Calculated properties

| Crystal | Symmetry | Case | Functional | Remark | Integrated spin magnetization in the atom's Voronoi volume [electrons] |
|---|---|---|---|---|---|
| HfO<sub>2</sub> | Pca2<sub>1</sub>, orthorhombic | Hf-site Si neighboring Hf-site Ta, charge -2, spin 1/2, about C1 symmetry, nucleus: Hf with 7 O at 2.01 to 2.38 Å, 3.36 Å from the atom with the most spin | PBEsol on HSE06 geometries | the electron may be partly the host's own | 0.008 |
| 3C-SiC | F-43m, cubic | Si-site Mn, 3C polytype, charge 0, spin 3/2, about Cs symmetry, nucleus: Si with 4 C at 1.88 to 1.89 Å, 3.09 Å from the atom with the most spin, mean of 2 alike, the higher in isotropic coupling's size of 2 such | DD-PBE0 on HSE06 geometries | - | 0.012 |